At the harmonic transition-state theory on r2SCAN+rVV10//rev-vdW-DF2 level, the reaction Mo(CH2CHCH2)Cp(CO)2* → Mo(CH2CHCH)Cp(CO)2* + H* on Mo(110) precovered with 11.4 H per nm² (1.75 nm² surface supercell) (remark: the same calculation in rev-vdW-DF2 missed its lab check on clean surfaces' barriers; may be too fast, as any rise to the separated fragments isn't counted) shows a log10 of the reaction probability per collision from the gas (300 °C, if the layer doesn't block it) of 0.0.
At the harmonic transition-state theory on r2SCAN+rVV10//rev-vdW-DF2 level, the reaction RuCp2* → Ru(cyclo[CCHCHCHCH])(Cp)* + H* on Ru(0001) precovered with 10.1 H per nm² (1.59 nm² surface supercell) (remark: the same calculation in rev-vdW-DF2 missed its lab check on clean surfaces' barriers; the search may have missed a lower arrangement of the layer; any barrier to entering the layer is left out; may be too fast, as any rise to the separated fragments isn't counted) shows a log10 of the reaction probability per collision from the gas (300 °C, if the layer doesn't block it) of 0.0.